Computed values

Crystal & Symmetry & Theory & Remark & Energy of mixing ΔE$_{mix}$ (reference states: CdMgGa$_4$O$_8$ and CdMgAl$_4$O$_8$, both in space group F-43m) [meV/atom] \\
\hline
rhombohedral ordered Cd$_{0.5}$Mg$_{0.5}$Al$_{0.5}$Ga$_{1.5}$O$_4$ & R3m & r2SCAN+D3(BJ) & doubtful: it includes the strain energy of another functional's geometry & 3.931 \\